Computed values

Task: estimate the DFT-PBEsol result for cubic Ag1 Rh2 Sn1 [Fm-3m, cubic].
Answer: resistivity at 300 K 5.6 μΩ cm

Q: What does rigid-ion Morse (force field) give for rhombohedral ordered Ge0.75Si0.25O2 [R-3, rhombohedral]?
A: The volume is 8.7 Å³ per atom.

Q: What does BEEF-vdW give for cubic Ba1 O6 Sr1 Ta1 Tl1 [F-43m, cubic]?
A: The volume is 15.3 Å³ per atom.

Task: estimate the DFT-PBEsol result for CuGa3Bi2Te2 [P-4m2].
Answer: energy of formation -0.07 eV per atom

Task: estimate the hybrid DFT (HSE06) result for MgIn4As4Se [R3m].
Answer: theoretical band gap 0.46 eV

Q: What does DFT-PBEsol give for tetragonal As3 Ga6 P2 Sb1 [P-4m2, tetragonal] (lattice parameters set to In6P2As3Sb values) (remark: without LO-TO splitting)?
A: The top optical phonon is 275 cm⁻¹.

Q: What does hybrid DFT (HSE06) give for hexagonal Ge2 Pd6 Si1 [P-6, hexagonal]?
A: The density of states within about 0.2 eV of the Fermi level is 0.164 states/eV per atom.

Task: estimate the DFT-PBEsol result for InAlSe3 [Cc].
Answer: bulk modulus 27 GPa

Q: What does r2SCAN+rVV10 give for LiMn3S4F2 [P-3m1] (+1% uniaxial strain along [11-20])?
A: The lowest optical phonon at the zone centre (negative if imaginary) is 30.70 cm⁻¹.

Task: estimate the PET-OMAD-S (machine-learned potential) result for tetragonal Ag2 B1 Ga1 S4 [I-4, tetragonal].
Answer: shear modulus (Hill average) 22.10 GPa, Young's modulus (Hill average) 60.84 GPa, elastic constant C11 111.9 GPa, elastic constant C12 73.13 GPa, elastic constant C13 69.75 GPa and elastic constant C33 95.01 GPa

Task: estimate the hybrid DFT (HSE06) result for hexagonal As1 Na2 P1 Rb4 [P-6m2, hexagonal].
Answer: lowest optical phonon at the zone centre (negative if imaginary) 47.27 cm⁻¹

Q: What does DFT (r2SCAN) give for HfSiO4 [I41/amd] (at 5 GPa)?
A: The change in volume is -1.955 %.

Q: What does DFT-PBEsol give for CaCdSn2P4 [I-4] (remark: without LO-TO splitting)?
A: The top optical phonon is 342 cm⁻¹.

Q: What does DFT (r2SCAN) give for trigonal Fe1 Ir2 [P-3m1, trigonal]?
A: The theoretical band gap is 0.00 eV.

When Ga2O3 (β, C2/m) is measured, the smallest direct gap is 4.9 eV (ARPES).
Task: estimate the LC-ωPBE+SOC result for bixbyite gallium oxide.
Answer: theoretical smallest direct gap 10.11 eV

Task: estimate the DFT (r2SCAN) result for tetragonal Al2 In1 Zr1 [P4/mmm, tetragonal].
Answer: energy of formation -0.37 eV per atom